Simulation summary

1. Ti2V3CrB2C4 (Amm2): r²SCAN enthalpy of formation -0.7 eV/atom
2. CsHg4 (I4/mmm): r²SCAN+rVV10 enthalpy of formation -0.2 eV/atom
3. KTaMoO6 (Cc): HSE enthalpy of formation -2.4 eV/atom
4. Rb4Nb4SbO6(B2O5)3(BO3) (P1): r²SCAN enthalpy of formation -2.6 eV/atom
5. PtZn2Ga (P6_3/mmc): r²SCAN+rVV10 enthalpy of formation -0.5 eV/atom
6. Rb2LiGdH6 (Fm-3m): r²SCAN enthalpy of formation -0.3 eV/atom
7. Li2Sn2Te3 (P-3m1): r²SCAN enthalpy of formation -0.6 eV/atom
8. K5In(CN2)3 (P1): r²SCAN+rVV10 enthalpy of formation -0.5 eV/atom